DFT results

We ran hybrid DFT (HSE06) on PbBPO5 (space group P3121) and found that its calculated bandgap is 6.06 eV.
When C2O2Cl2 (space group #61) is calculated with hybrid DFT (HSE06), the calculated bandgap is 4.21 eV.
We ran hybrid DFT (HSE06) on Mg2NbPt3Sb3 (space group #9) and found that its calculated bandgap is 0.76 eV.
We ran hybrid DFT (HSE06) on C4H10SeSn (space group #14) and found that its calculated bandgap is 4.11 eV.
We ran hybrid DFT (HSE06) on Ba2MoO5 (space group #107) and found that its calculated bandgap is 4.49 eV.
We ran DFT (r2SCAN) on La2CoAg (space group #11) and found that its calculated bandgap is 0.00 eV.
When Mn5Pd6Zn (space group Immm) is calculated with DFT (r2SCAN), the calculated bandgap is 0.00 eV.
When SrCu2GeSe4 (space group #23) is calculated with DFT (r2SCAN), the calculated bandgap is 0.10 eV.
We ran r2SCAN+rVV10 on BaZnS2 (space group Pnma) and found that its calculated bandgap is 2.57 eV.
We ran hybrid DFT (HSE06) on Ag3NbTe4 (space group #215) and found that its calculated bandgap is 1.64 eV.
We ran hybrid DFT (HSE06) on P2Se (space group #12) and found that its calculated bandgap is 1.08 eV.
We ran hybrid DFT (HSE06) on Cd2InPaO6 (space group #146) and found that its calculated bandgap is 3.54 eV.
We ran DFT (r2SCAN) on VRu2Ir (space group #38) and found that its calculated bandgap is 0.00 eV.
We ran DFT (r2SCAN) on TaVCrRu (space group #216) and found that its calculated bandgap is 0.00 eV.
We ran r2SCAN+rVV10 on Tl3Mn2ScTe6 (space group #12) and found that its calculated bandgap is 0.00 eV.
When KCaF3 (space group Pm-3m) is calculated with hybrid DFT (HSE06), the calculated bandgap is 8.37 eV. Experimentally, KCaF3 (Pnma) has a band gap of 10.86 eV.
When Rb3Ag2CoF9 (space group #12) is calculated with hybrid DFT (HSE06), the calculated bandgap is 0.13 eV.
We ran hybrid DFT (HSE06) on NaAc4AuO8 (space group #65) and found that its calculated bandgap is 3.44 eV.
We ran hybrid DFT (HSE06) on TlCoMnS3 (space group #11) and found that its calculated bandgap is 0.77 eV.
When BaSr2GeO (space group P4/mmm) is calculated with hybrid DFT (HSE06), the calculated bandgap is 0.00 eV.
We ran hybrid DFT (HSE06) on YAcNpO6 (space group #163) and found that its calculated bandgap is 3.95 eV.
We ran hybrid DFT (HSE06) on ordered Pd2Ge0.5Si0.5 (space group #62) and found that its calculated bandgap is 0.00 eV.
We ran hybrid DFT (HSE06) on YHf2F11 (space group Ibam) and found that its calculated bandgap is 8.88 eV.
When K6NiBr8 (space group Fm-3m) is calculated with hybrid DFT (HSE06), the calculated bandgap is 3.94 eV.